Within DFT (r2SCAN), LiS4Se4Sn4 (#216) is found to have a net moment of 0.00 μB/atom. Within hybrid DFT (HSE06), Be4Te5Zn (#82) is found to have a volume of 23.5 Å³/atom. Li at the Zn position in GeRb8S16Zn11 (#5) was studied in the study of a defect (r2SCAN, against HSE06's band edges, with one trapped carrier's self-interaction removed), where its dopant's formation energy in mid-gap equals -0.21 eV. Within DFT (r2SCAN), Au3InO6 (#12) is found to have a density of 9.24 g/cm³, an energy above competing phases of 221 meV/atom and a cohesive energy of 3.35 eV/atom. The (0001) surface of TiSeS (P-3m1) was studied in r2SCAN+rVV10, where its work function equals 5.62 eV. Lu4N17Na2PSi8 (#8) was studied in DD-r2SCANH with spin-orbit coupling, where its calculated band gap equals 4.54 eV. Within DFT (r2SCAN), AgAsOTh (#129) is found to have a bulk modulus of 117 GPa. Within DFT (r2SCAN), the (01-15) facet of HfO6Pb2Sn (#146) is found to have a surface energy of 1.18 J/m2.